Calculated properties

Q: What does PBE give for ordered Mg0.5Zn0.5SnO2 [P4/mmm] (remark: doubtful: it includes the strain energy of another functional's geometry)?
A: The mixing energy relative to Mg3ZnO4 and Sn3ZnO4 in the Pm-3m structure is 155.9 meV/atom.